Simulation summary

Formula  System  Method  Remark  Result
α-cristobalite SiO2 cut along the (101) plane and hydroxylated to 4.9 Q³ Si–OH groups per nm²  etch step (*NH)(*O)2SiF + HCl(g) → (*NH)(*O)SiClF + *OH (HCl breaking the Si-O back bond; NH in place of one of the site's O neighbours), 1.63 nm² supercell  RPBE//r²SCAN+rVV10  r2SCAN+rVV10 missed its lab check on barriers  Ea (from the adsorbed state) 1.59 eV; TS energy relative to isolated reactants 1.53 eV; ΔE‡_rev 0.30 eV
fluorinated bixbyite In2O3(111), with 10.1 F per nm²  etch step *InF4 + HCl(g) → *InF4-Cl + H (on 1 F) (HCl splitting its H-Cl bond), 1.78 nm² cell  rev-vdW-DF2//r²SCAN+rVV10  not checked against measurements; a barrierless path may exist; the surface has many forms, and lower ones may exist  Ea (from the adsorbed state) 0.04 eV; TS energy relative to isolated reactants -0.33 eV
(110) surface of silicon with every outermost atom terminated by a single hydrogen atom  etch step (*Si)(*SiH)Si(OH)2 + HF(g) → (*SiH)SiF(OH)2 + *SiH (HF breaking the Si-Si back bond; once the site has reacted with 1 H2O), 1.25 nm² supercell  HSE06-D3(BJ)//r²SCAN+rVV10 with a ωB97M-V cluster correction  r2SCAN+rVV10 missed its lab check on barriers  Ea (from the adsorbed state) 1.64 eV; TS energy relative to isolated reactants 1.15 eV; ΔE‡_rev 3.23 eV
clean Si(001)-2×1, with its top layer of Ge  reaction Al (second layer) + Ge (top layer) → Al (top layer) + Ge (second layer) (direct exchange between the top two layers; the two bonded atoms swap places directly, with no adatom or vacancy to help), 2.36 nm² cell  r²SCAN+rVV10  not checked against measurements; the reference surface relaxed to a lower form  Ea 1.20 eV
hydroxylated m-HfO2(-111) slab carrying 2.3 terminal OH and 2.3 bridging OH groups per square nanometre  reaction O-H* + AlBr3 → O-AlBr2* + HBr (first ligand exchange), 1.31 nm² surface cell  r²SCAN+rVV10  this method missed its lab check on barriers; a lower path may exist; other bonds change too; the saddle covers only part of the step; the saddle may be that of another motion  forward activation energy Ea (from the initial state) 1.06 eV; TS energy relative to isolated reactants -2.17 eV; overall barrier for reaction and desorption, taken as the largest uphill energy difference from any earlier to any later state 1.25 eV
H-terminated Ge(001)-(2×1) except at the reaction site  reaction SiF4(g) → SiF3* + F* (dissociative adsorption) at the two atoms of one dimer (bare Ge and bare Ge), surface cell area 2.56 nm²  HSE06-D3(BJ)//r²SCAN+rVV10  r2SCAN+rVV10 missed its lab check on barriers  Ea from the adsorbed state 0.69 eV; ETS relative to separated reactants 0.38 eV; backward reaction barrier 1.09 eV; overall reaction barrier, maximum energy rise from any state to a subsequent state 0.69 eV
amorphous SiOCN with 11% H (modelled as Si40O40N18C10H14)  reaction Si-C + HCl → Si-Cl + H-C of one molecule with one Si-C bond, at one 1.98 Å bond picked for a low transition state, with the attacked Si bonded to 3 O and 1 C, and the leaving C to 2 H and 2 Si at angles of 101°, 102° and 140° to the bond  PBE0-D3(BJ) on r²SCAN+rVV10 geometries  barely checked against measurements; the glass is a bond-switching model; probably about 0.2 eV too low, to judge by coupled cluster on molecules; a higher saddle may lie on the way  transition-state energy above the molecule's lowest state beside the bond 0.51 eV
otherwise clean GaAs(110)  reaction Al(CH3)2* → AlCH3* + CH3* (decomposition of an adsorbed fragment; the group's CH3 moves to a surface Ga atom that is bonded to its site, and its Al atom bonds to a surface As atom that is two bonds from its site) at two bonded surface atoms (Ga-CH3 and As-Al(CH3)2), 1.35 nm² cell  rev-vdW-DF2//r²SCAN+rVV10  r2SCAN+rVV10 missed its lab check on barriers; the surface rearranged as it relaxed  forward barrier from the beginning of the reaction path 0.54 eV; backward reaction barrier 0.18 eV
β-Si3N4(0001) with respective NH2 and NH surface densities of 6.0 and 6.0 nm⁻²  reaction N-H* + Ge(OEt)4 → N-Ge(OEt)3* + EtOH (first ligand exchange), 1.50 nm² surface cell  r²SCAN+rVV10  this method missed its lab check on barriers  activation energy Ea measured from the adsorbed state 0.60 eV; TS energy relative to isolated reactants -0.39 eV; ΔE‡_rev (adsorbed products → TS) 0.48 eV; overall barrier for reaction and desorption, taken as the largest uphill energy difference from any earlier to any later state 0.60 eV
TiC(100) at zero adsorbate coverage  etch step SF6(g) → 2 F (each on 1 Ti) + SF4 (on 1 Ti), where the SF4 is held only through its F, with no bond from its S to the surface (SF6 breaking its S-F bond), surface unit cell of 1.21 nm²  RPBE//r²SCAN+rVV10  not checked against measurements; a lower path may exist  Ea from the adsorbed state 0.24 eV; transition state energy with respect to the separated reactants 0.45 eV; backward reaction barrier 2.70 eV; overall activation energy, taken as the largest climb from any state to a later one 0.45 eV
hydroxylated α-Al2O3(0001) surface bearing 15.3 bridging OH per nm²  reaction O-H* + SiMe(NMe2)3 → O-SiMe(NMe2)2* + HNMe2 (first ligand exchange), 1.37 nm² surface cell  HSE06-D3(BJ)//r²SCAN+rVV10  r2SCAN+rVV10 missed its lab check on barriers  activation energy Ea measured from the adsorbed state 2.18 eV; TS energy relative to isolated reactants 1.28 eV; ΔE‡_rev (adsorbed products → TS) 2.65 eV; overall barrier for reaction and desorption, taken as the largest uphill energy difference from any earlier to any later state 2.18 eV
TiN(100) surface, no adsorbates or surface termination groups  reaction SiH3* → SiH2* + H* (further dissociation; following SiH3(NiPr2) → SiH3* + NiPr2*; the grafted Si is bonded to no atom of the surface), surface cell area 1.16 nm²  RPBE//r²SCAN+rVV10  not checked against measurements  Ea 1.24 eV; backward reaction barrier 0.52 eV
fluorinated monoclinic ZrO2(-111) surface at a F coverage of 18.0 nm⁻²  ligand transfer F* + TiCl4 → Cl* + TiFCl3, which hands Cl to a top Zr atom (originally bonded to 5 F and 3 O; already with 1 Cl in place of as many F), surface unit cell of 1.33 nm²  ωB97M-V//r²SCAN+rVV10  r2SCAN+rVV10 missed its lab check on barriers; the saddle may be that of another motion; the starting surface has a lower form; the surface is metastable, as it has a lower form  Ea from the adsorbed state 0.21 eV; transition state energy with respect to the separated reactants -0.32 eV; reverse barrier height referenced to an intermediate 0.15 eV
H-terminated AlN(0001) apart from the reaction site  reaction In(CH3)3(g) + NH2* → NH(In(CH3)2)* + CH4(g) (exchange with a surface group; the two bonds swap partners) at a surface Al atom, θ_H = 0.75 ML, neighbouring Al site occupied by H, cell area 1.00 nm²  RPBE//r²SCAN+rVV10  not checked against measurements; a lower path may exist; other bonds change too; the surface rearranged as it relaxed  forward barrier from the beginning of the reaction path 1.99 eV; ETS relative to separated reactants 1.22 eV; ΔE‡_rev (adsorbed products) 2.41 eV
2×1 dimer-reconstructed diamond(100) surface, one F per dimer atom  etch step H(g) → H (on its neighbour C), with the surface's C-C parted (the first reaction of H• near the C-C back bond of (*C)2(*CF)CF), surface unit cell of 1.01 nm²  ωB97M-V//r²SCAN+rVV10 with a CCSD(T) cluster correction  this method missed its lab check on barriers; a higher saddle may lie on the way; another bond may react more easily; semilocal DFT tends to lower or remove radicals' barriers  Ea from the adsorbed state 1.70 eV; transition state energy with respect to the separated reactants 1.69 eV; backward reaction barrier 0.95 eV
otherwise adsorbate-free InAs(110) surface  reaction Al(CH3)2* → AlCH3* + CH3* (decomposition of an adsorbed fragment; the group's CH3 moves to a surface In atom that is bonded to its site, and its Al atom bonds to a surface As atom that is two bonds from its site) at two bonded surface atoms (In-CH3 and As-Al(CH3)2), surface cell area 1.57 nm²  rev-vdW-DF2//r²SCAN+rVV10  r2SCAN+rVV10 missed its lab check on barriers; the surface rearranged as it relaxed  forward barrier from the beginning of the reaction path 0.86 eV; backward reaction barrier 0.30 eV
monolayer h-BN  reaction ZnEt2 → ZnEt* + Et* (dissociative adsorption), 1.35 nm² cell  rev-vdW-DF2//r²SCAN+rVV10  r2SCAN+rVV10 missed its lab check on barriers  activation energy Ea measured from the adsorbed state 1.45 eV; TS energy relative to isolated reactants 0.98 eV; ΔE‡_rev 0.12 eV; effective barrier (largest climb from any state to a later one along the reaction path) 1.45 eV
otherwise clean 2×2-reconstructed InP(111)A  reaction CH3* + H* → CH4(g) (recombinative desorption) at two bonded surface atoms (In-CH3 and P-H), surface cell area 1.80 nm²  HSE06-D3(BJ)//r²SCAN+rVV10  r2SCAN+rVV10 missed its lab check on barriers; a higher saddle may lie on the way  Ea 1.78 eV; ΔE‡_rev (adsorbed products) 2.20 eV
bare GaP(110)  etch step (*F)(*PF)GaF2 → the surface without it + GaF3(g) (GaF3 leaving; once the site has reacted with 3 F2), 1.25 nm² cell  r²SCAN+rVV10  not checked against measurements; it's only for a move to another site; the saddle may be that of another motion  Ea 0.60 eV; barrier for the reverse step, starting from the adsorbed products 0.63 eV; effective barrier including desorption, defined as the largest rise from any state to a later state 1.98 eV
HfF4(100)  ligand transfer F* + SiCl3(CH3) → Cl* + SiFCl2(CH3), which hands Cl to a top Hf atom (originally bonded to 6 F), surface unit cell of 1.52 nm²  RPBE//r²SCAN+rVV10  r2SCAN+rVV10 missed its lab check on barriers  Ea from the adsorbed state 0.80 eV; transition state energy with respect to the separated reactants 1.32 eV; barrier for the reverse step, starting from the adsorbed products 0.65 eV
otherwise adsorbate-free InN(10-10) surface  reaction NH3(g) + C2H5* → NH2* + C2H6(g) (exchange with a surface group; the molecule's H atom bonds to the surface group's C atom, and the rest of the molecule stays on the surface) at a surface In atom, H on an adjacent N, 1.61 nm² surface cell  HSE06-D3(BJ)//r²SCAN+rVV10  not checked against measurements; the barrier may be largely the molecule's release from another site  Ea from the adsorbed state 1.63 eV; ETS relative to separated reactants 0.14 eV; ΔE‡_rev (adsorbed products) 0.41 eV